First-principles data

* GdAlO₃ perovskite [No. 62]: PBEsol, on the structure from r2SCAN electronic dielectric constant calculated with PBEsol 4.61
* CrO(PO₄) [No. 85]: PBEsol, on the structure from r2SCAN+rVV10 electronic dielectric constant calculated with PBEsol 5.27
* Ca₄MnO₅ [No. 87]: PBEsol, on the structure from r2SCAN+U electronic dielectric constant calculated with PBEsol 4.36
* Ti2Si2O7 [C2/m]: PBEsol, on the structure from r2SCAN+rVV10 electronic dielectric constant calculated with PBEsol 7.55